Simulation summary

cubic BaF₂ | r2SCAN | density: 4.90 g/cm³ | cohesive energy: 5.45 eV/atom [measured: density 4.9 g/cm³ (single crystal, Ce-activated), cohesive energy 5.31 eV per atom (heats of formation)]
uranium oxide UO₃ (Cmmm, no. 65) | r2SCAN+rVV10 | density: 6.18 g/cm³ | energy above competing phases: 103 meV/atom | cohesive energy: 6.78 eV/atom [measured: UO3 (phase not stated): density 7.29 g/cm³ (288 to 298 K)]
tantalum telluride TaTe₄ (P4/mcc, no. 124) | r2SCAN+rVV10 | density: 7.80 g/cm³ | energy above competing phases: 17 meV/atom | cohesive energy: 3.95 eV/atom | states at Fermi level: 0.28 per eV per atom
HgRu2O6 (P-31m) | r2SCAN | density: 7.41 g/cm³ | energy above competing phases: 35 meV/atom | cohesive energy: 4.23 eV/atom
cesium tin iodide Cs₇Sn₄I₃ (P4̄3m, no. 215) | r2SCAN+rVV10 | density: 3.84 g/cm³ | energy above competing phases: 151 meV/atom | cohesive energy: 2.57 eV/atom
Mn2Fe2Se5 (Cm) | r2SCAN | density: 4.51 g/cm³ | energy above competing phases: 110 meV/atom | cohesive energy: 3.69 eV/atom
KOH·H2O (Pmm2) | r2SCAN+rVV10 | density: 1.85 g/cm³ | energy above competing phases: 44 meV/atom | cohesive energy: 3.56 eV/atom
antiperovskite BiCa₃N (Pm3̄m, no. 221) | PBE | density: 4.81 g/cm³ | energy above competing phases: -215 meV/atom | cohesive energy: 3.73 eV/atom
Ta-Al-Sn compound Ta₆AlSn (Pm3̄, no. 200) | PBE | density: 14.00 g/cm³ | energy above competing phases: 46 meV/atom | cohesive energy: 6.99 eV/atom | states at Fermi level: 1.56 per eV per atom
lithium vanadium fluoride Li₂V₅F₁₂ (P312, no. 149) | PBE | density: 3.66 g/cm³ | energy above competing phases: 142 meV/atom
ScB2C (Pbam) | PBE | density: 3.50 g/cm³ | energy above competing phases: 48 meV/atom | cohesive energy: 6.70 eV/atom | states at Fermi level: 0.21 per eV per atom
CsTa3O6(SeO3)2 (P-3m1) | r2SCAN | density: 5.99 g/cm³ | cohesive energy: 5.86 eV/atom
protactinium zirconium sulfide Pa₃ZrS₄ (Pm3̄m, no. 221) | r2SCAN | density: 9.42 g/cm³ | energy above competing phases: 37 meV/atom | cohesive energy: 6.31 eV/atom | states at Fermi level: 1.02 per eV per atom
manganese hafnium nitride MnHfN₂ (P3m1, no. 156) | r2SCAN+rVV10 | density: 8.93 g/cm³ | cohesive energy: 6.33 eV/atom
Ba-Pd-Sn compound BaPdSn₃ (I4mm, no. 107) | r2SCAN | density: 7.29 g/cm³ | energy above competing phases: -55 meV/atom | cohesive energy: 3.86 eV/atom | states at Fermi level: 0.35 per eV per atom
HBrO₃ (Cc, no. 9) | r2SCAN+D4 | density: 3.34 g/cm³ | energy above competing phases: 244 meV/atom
Ta5MoB4 (Pmmm) | PBE | density: 13.80 g/cm³ | energy above competing phases: 30 meV/atom | cohesive energy: 7.86 eV/atom | states at Fermi level: 0.23 per eV per atom
niobium selenide Nb₉Se (P2₁/m, no. 11) | r2SCAN | density: 8.45 g/cm³ | energy above competing phases: 24 meV/atom | cohesive energy: 6.20 eV/atom | states at Fermi level: 0.89 per eV per atom
cupromolybdite (Mo₂Cu₃O₉) | r2SCAN | density: 4.58 g/cm³ | energy above competing phases: 11 meV/atom | cohesive energy: 4.98 eV/atom
Fe3V3Mo2O18 (P21/m) | r2SCAN | density: 2.69 g/cm³ | energy above competing phases: 24 meV/atom | cohesive energy: 5.59 eV/atom
Mo3Te3S (R-3) | r2SCAN+D4 | density: 6.82 g/cm³ | energy above competing phases: 36 meV/atom | states at Fermi level: 0.64 per eV per atom
vanadium ruthenium phosphide V₃RuP₄ (Cmce, no. 64) | PBE | density: 5.82 g/cm³ | energy above competing phases: 40 meV/atom | cohesive energy: 5.35 eV/atom | states at Fermi level: 0.54 per eV per atom
I₂O₅ (P2₁/c, no. 14) | r2SCAN+rVV10 | density: 5.30 g/cm³ | energy above competing phases: -59 meV/atom | cohesive energy: 2.74 eV/atom [measured: density 4.98 g/cm³ (298 K)]
calcium iridium zinc boride CaIr₄ZnB₄ (F222, no. 22) | r2SCAN | density: 10.79 g/cm³ | energy above competing phases: 104 meV/atom | cohesive energy: 6.14 eV/atom | states at Fermi level: 0.13 per eV per atom